Relaxed structures from a DFT study of Ag on Zn's site next to Si on Zn's site in ZnO (P63mc)

They can include metastable forms, forms that only their symmetry keeps from distorting, and reference structures, such as a clean host or a free molecule. Many lattices were held, and may come from another functional. Learned potentials proposed many of the starting structures, and made any amorphous part.

A supercell with the defect (1 Ag, 70 O, 1 Si and 68 Zn atoms, charge +2, net moment 1 μB), relaxed in HSE06:
140
Lattice="0 11.2078 -5.2115 8.0885 -8.4059 -5.2115 -8.0885 -8.4059 -5.2115" pbc="T T T"
O 0.019 -9.302 -13.68
O 0.005 -3.724 -13.648
Zn -3.238 -1.882 -13.051
Zn -0.007 -7.467 -12.96
Zn -1.612 -4.676 -13.028
Zn 0.007 -1.854 -13.032
Zn 3.245 -1.855 -13.029
Zn 1.619 -4.576 -12.941
O 0.001 -13.071 -11.052
O -1.601 -10.269 -11.051
O 1.63 -10.285 -11.059
O 3.284 -7.477 -11.052
O -3.225 -1.874 -11.064
O 3.232 -1.877 -11.057
O 1.572 0.921 -11.054
O 4.795 0.918 -11.066
O -3.233 -7.458 -11.043
O 0.01 -7.477 -11.001
O -1.606 -4.674 -11.046
O 1.62 -4.63 -10.986
O -0.02 -1.829 -11.049
O -4.47 0.991 -11.009
O -1.805 1.093 -10.949
Zn -0.051 -14.918 -10.411
Zn 1.634 -12.158 -10.44
Zn -1.614 -12.133 -10.419
Zn 0.019 -9.355 -10.408
Zn -1.614 -6.535 -10.408
Zn 1.648 -6.525 -10.441
Zn -3.237 -3.756 -10.443
Zn -0.013 -3.712 -10.403
Zn 3.263 -3.729 -10.397
Zn -4.824 -0.954 -10.429
Zn -1.636 -0.971 -10.417
Zn 1.628 -0.943 -10.412
Zn 4.847 -0.939 -10.423
Si -3.198 1.839 -10.433
Zn 0.044 1.911 -10.408
Zn 3.203 1.863 -10.424
Zn 6.386 1.863 -10.441
Ag -6.78 1.818 -10.235
O -3.211 1.856 -8.765
O 1.627 -12.151 -8.46
O -3.234 -9.345 -8.464
O 1.63 -6.534 -8.459
O -3.246 -3.747 -8.462
O -4.839 -0.918 -8.467
O -1.629 -0.924 -8.46
O 0.007 1.877 -8.452
O 6.498 1.862 -8.459
O -1.623 4.638 -8.466
O -4.837 4.66 -8.46
O -1.618 -12.121 -8.416
O -0.006 -9.351 -8.414
O 3.226 -9.338 -8.448
O -4.856 -6.566 -8.412
O -1.633 -6.557 -8.411
O 4.857 -6.523 -8.423
O -6.468 -3.726 -8.449
O -0.012 -3.732 -8.428
O 3.256 -3.729 -8.431
O 6.474 -3.728 -8.445
O 1.617 -0.932 -8.437
O 4.866 -0.926 -8.442
O 3.238 1.866 -8.445
O 1.62 4.672 -8.449
O 4.859 4.661 -8.44
O -6.389 1.93 -8.187
Zn -1.627 -10.261 -7.876
Zn -3.24 -7.496 -7.883
Zn -4.844 -10.267 -7.843
Zn 1.629 -10.288 -7.824
Zn 4.848 -10.275 -7.831
Zn 0.026 -7.464 -7.843
Zn 3.238 -7.472 -7.815
Zn -4.862 -4.676 -7.832
Zn -1.628 -4.672 -7.835
Zn 1.63 -4.665 -7.837
Zn 4.864 -4.658 -7.783
Zn -6.472 -1.86 -7.826
Zn -3.239 -1.894 -7.828
Zn 0.007 -1.868 -7.814
Zn 3.246 -1.861 -7.816
Zn 6.488 -1.858 -7.826
Zn -4.811 0.895 -7.785
Zn -1.556 0.914 -7.834
Zn 1.636 0.931 -7.805
Zn 4.862 0.942 -7.819
Zn 0.018 3.748 -7.804
Zn 3.236 3.732 -7.819
Zn -3.233 3.768 -7.822
Zn -1.625 6.528 -7.83
Zn 1.608 6.542 -7.838
O -0.203 9.247 -6.031
O -6.506 -7.454 -5.858
O 0 -7.472 -5.857
O -1.658 -4.728 -5.855
O 1.619 -4.669 -5.854
O -3.249 -1.892 -5.863
O -1.633 0.956 -5.895
O -3.237 3.706 -5.881
O -1.639 6.507 -5.854
O 3.225 -7.481 -5.837
O 6.459 -7.479 -5.836
O -4.84 -4.746 -5.846
O 4.856 -4.665 -5.806
O -0.019 -1.872 -5.837
O 3.235 -1.867 -5.835
O 1.61 0.931 -5.827
O 0.005 3.748 -5.837
O 3.224 3.735 -5.835
O 1.636 6.589 -5.846
O -3.235 -7.791 -5.748
Zn -0.021 -3.764 -5.268
Zn -1.647 -0.922 -5.258
Zn 4.858 -0.932 -5.255
Zn -4.896 -6.575 -5.194
Zn -1.574 -6.549 -5.206
Zn 1.629 -6.524 -5.218
Zn 4.837 -6.542 -5.211
Zn -3.246 -3.749 -5.217
Zn 3.227 -3.732 -5.207
Zn -4.848 -0.944 -5.205
Zn 1.614 -0.944 -5.226
Zn -3.22 1.871 -5.165
Zn -0.005 1.876 -5.219
Zn 3.227 1.869 -5.21
Zn -1.627 4.651 -5.206
Zn 1.62 4.694 -5.218
Zn -0.035 7.44 -5.237
O -0.015 -3.784 -3.293
O -1.656 -0.911 -3.292
O -3.233 -3.741 -3.247
O 3.234 -3.721 -3.209
O 1.622 -0.962 -3.225
O -0.007 1.867 -3.242
Zn -0.048 -1.899 -2.763
Zn -1.621 0.93 -2.602
Zn 1.588 0.907 -2.638
Zn 0 3.738 -2.613
